| formula | space group | case | functional | result |
|---|---|---|---|---|
| CGe4Si3 | R3m | -1.5% equibiaxial strain in (11-20) | PBEsol | electronic density of states near the Fermi level (within about 0.2 eV) 0.063 states/eV per atom; strain energy 5.435 meV atom⁻¹; avg. in-plane stress (+ = tension) -3.078 GPa |
| NiSn2Y | Cmcm | - | revTPSS | electronic density of states near the Fermi level (within about 0.2 eV) 0.424 states/eV per atom |